Computed values

| Crystal | Case | Theory | ¹³C isotropic hyperfine parameter a$_{iso}$ [MHz] | Dipolar part of the ¹³C hyperfine interaction, (A∥ − A$_{iso}$)/2 [MHz] | Voronoi spin population of the atom [electrons] | Atomic s spin population ρ$_{s}$ (PAW sphere) [electrons] | PAW-sphere p spin population of the atom [electrons] |
|---|---|---|---|---|---|---|---|
| β-SiC | substitutional B impurity at the C site paired with a substitutional Al impurity at the Si site, 3C polytype, charge -1, spin 1/2, about C3v symmetry, nucleus: C with 3 Si at 1.85 to 1.86 Å and 1 Al at 1.96 Å, 3.29 Å from the atom with the most spin, mean of 3 alike | HSE06 | 12.1 | 4.00 | 0.036 | 0.002 | 0.020 |